Calculated properties

formula; space group; functional; spontaneous weak-ferromagnetic magnetisation μ_0M [mT]
MgTiMo2O6; Imm2, No. 44; DFT-r2SCAN; 16.5
FeOsO4; P2_12_12, No. 18; r²SCAN+U; 0
orthorhombic lanthanum chromium oxide; -; r²SCAN+U; 7.4
InCrO3; Pnma; r²SCAN+U; 12.1
Sr2CrOsO6; P4/mcc, No. 124; r²SCAN+U; 16.7
ZnMnO2; I-42d; r²SCAN+U; 0.8
AgMoF4; I41md; r²SCAN+U; 2.2
iron(III) phosphate-II; -; r²SCAN+U; 8.9
molybdenum(III) fluoride; R-3c, No. 167; r²SCAN+U; 66.7